Computed values

SG4 gives the neutral hydrogen interstitial (Hᵢ) in Ba₂Au₄GaGe₃ (barium gold gallium germanide) (space group No. 115) (relative to the pure elements, supercell of 30 atoms) (remark: doubtful: it includes the strain energy of another functional's geometry) a formation energy of 0.14 eV.
PET-OMAD-S (machine-learned potential) predicts that a neutral magnesium-on-rhodium antisite (Mg_Rh) in Mg-Rh-Ag compound Mg₄Rh₂Ag₃ (space group No. 164) (relative to the pure elements, supercell of 36 atoms) has a formation energy of 0.89 eV.
PET-MAD-S 1.6 (machine-learned potential) gives a neutral germanium monovacancy (V_Ge) (site 2 of 9) in Sn₃Ge₉Si₂ (space group No. 1) (relative to the pure elements, supercell of 28 atoms) a formation energy of 2.17 eV.
PBEsol gives a neutral tellurium monovacancy (V_Te) (4-fold site) in Sc₃Te₄ (scandium telluride) (space group No. 55) (28-atom simulation cell, Sc-rich chemical potentials) a formation energy of 1.37 eV.